Computed values

In the lab, ScN (rock-salt, Fm-3m) shows a smallest direct gap of 2.1 eV. At the GW (G₀W₀@PBE) level, ScN in P6₃/mmc, #194 shows a theoretical minimum vertical band gap of 2.103 eV.
As measured, HfO2 (phase not stated) has a smallest direct gap of 5.9 eV. At the HSE06 level, HfO2 in P42/nmc shows a theoretical minimum vertical band gap of 6.396 eV.
According to HSE06, AuCuO in Cmme, #67 (external pressure of 1.5 GPa) has a theoretical minimum vertical band gap of 1.393 eV.
According to PBE+D3(BJ), Bi₂Sb₂Se₃Te₃ in R3m, #160 (ε_biax = -3% in the (0001) plane) has a theoretical minimum vertical band gap of 0.295 eV.